formula & system & functional & remark & result \\
\hline
amorphous InGaZnO4 (cooled at 3 K/ps) & O atom (bonded to 2 In, 1 Ga and 1 Zn; 2.87 Å from the defect) at an O vacancy holding two H (charge +2; as one H on metal and a hydroxyl; the missing O was bonded to 2 In and 1 Ga; nearest metals Ga at 1.9 Å, In at 2.0 Å, In at 2.3 Å, Ga at 3.3 Å and Zn at 3.6 Å) & HSE06 on r2SCAN geometries & such values missed their lab check; a learned potential made the glass & quadrupole coupling C_Q of ¹⁷O 2.66 MHz \\
free-standing (110) slab of tetragonal (P42/nmc) Hf$_{0.5}$Zr$_{0.5}$O$_{2}$ with 2 cation layers & clean symmetry-constrained slab with alternating Hf and Zr planes, indexed to a 3.6 Å × 3.6 Å × 5.2 Å cell & r2SCAN on r2SCAN+rVV10 geometries & not checked against measurements; keeps its phase only while its symmetry is held & surface energy (mean of both faces) 3.02 J/m²; energy relative to the bulk monoclinic (P21/c) phase 2582.0 meV per cation; magnitude of the difference between its faces' vacuum levels 0.00 eV \\